Calculated properties

r2SCAN+rVV10 gives TlNbOBr4 in C2 (at 2 GPa) (remark: without LO-TO splitting) a highest-frequency Γ mode without LO–TO splitting of 665 1/cm.

DFT (PBEsol) gives Au2ZnSiTe4 in I-4 (remark: without LO-TO splitting) a highest-frequency Γ mode without LO–TO splitting of 322 1/cm.

hybrid DFT (HSE06) predicts that VB₂ in R-3m (remark: without LO-TO splitting) has a highest-frequency Γ mode without LO–TO splitting of 1000 1/cm.

PET-OMat-S (machine-learned potential) predicts that LaCoSb2 in P4/nmm (remark: without LO-TO splitting) has a highest-frequency Γ mode without LO–TO splitting of 208 1/cm.